Calculated properties

According to r²SCAN, a neutral aluminum monovacancy in Mg3Pd4Al in I4/mmm (32 atoms per supercell, pure elements as reference) has an E_f of 2.6 eV. At the PBEsol level, neutral interstitial sodium in NaBiZr2O6 in C2/m (30 atoms per supercell, pure elements as reference) shows an E_f of 0.2 eV. According to HSE06, a neutral silver monovacancy (site 3 of 4) in Ag9Al2Sn in P4/mmm (24 atoms per supercell, pure elements as reference) (remark: doubtful: it includes the strain energy of another functional's geometry) has an E_f of 0.8 eV. According to vdW-DF2, a neutral silver monovacancy (site 2 of 2) in Ag4Al3 in R3 (Ag-rich limit, 28-atom supercell) (remark: doubtful: it includes the strain energy of another functional's geometry) has an E_f of -0.5 eV. At the r²SCAN level, a neutral zinc-on-copper antisite defect (6-fold site) in Cu5ZnO8 in F-43m (28 atoms per supercell, pure elements as reference) shows an E_f of -1.1 eV. At the HSE06 level, a neutral zirconium-on-copper antisite defect in Zr3PdCu2Al3 in P31m (27 atoms per supercell, pure elements as reference) (remark: doubtful: it includes the strain energy of another functional's geometry) shows an E_f of 2.8 eV. At the PET-MAD-S 1.6 (machine-learned potential) level, a neutral hydrogen monovacancy in AuTeH in P-1 (36 atoms per supercell, pure elements as reference) (remark: doubtful: it includes the strain energy of another functional's geometry) shows an E_f of 1.0 eV. According to PET-OMat-S (machine-learned potential), a neutral B vacancy (7-fold site) in VB3 in C2/m (24-atom cell, V-rich) has an E_f of 1.6 eV. At the r²SCAN level, a neutral barium monovacancy (9-fold site) in Ba3Sc2O7 in I4/mmm (60 atoms per supercell, pure elements as reference) (remark: doubtful: a missing or small moment may come from starting with too little spin, or none) shows an E_f of 9.5 eV. At the SevenNet-0 (machine-learned potential) level, a neutral Sb vacancy (site 1 of 2) in In7As5Sb2 in Cm (42-atom cell, from the pure elements) shows an E_f of 1.0 eV. At the PBEsol level, a neutral Sr-on-Ca antisite in SrCa2Ir in Cmcm (24-atom cell, from the pure elements) shows an E_f of 0.3 eV. According to LDA, a neutral nickel monovacancy (site 3 of 3) in La2Ni4GaSi3 in P-4m2 (30 atoms per supercell, pure elements as reference) (remark: doubtful: it includes the strain energy of another functional's geometry) has an E_f of 1.4 eV. According to MACE-MPA-0 (machine-learned potential), a neutral aluminum-on-nickel antisite defect (6-fold site) in Ni2CuAl5 in R3m (32 atoms per supercell, pure elements as reference) has an E_f of 1.2 eV. According to MACE-MPA-0 (machine-learned potential), a neutral niobium monovacancy in NbFeCo4 in F-43m (24 atoms per supercell, pure elements as reference) has an E_f of 3.9 eV. According to HSE06, a neutral bromine-on-chlorine antisite defect in ordered LiCl0.5Br0.5 in P-4m2 (32 atoms per supercell, pure elements as reference) (remark: doubtful: it includes the strain energy of another functional's geometry) has an E_f of 0.4 eV. According to r²SCAN+D3(BJ)-ATM, a neutral oxygen monovacancy in BaAu2O2 in I4_1/amd (30 atoms per supercell, pure elements as reference) has an E_f of 2.1 eV.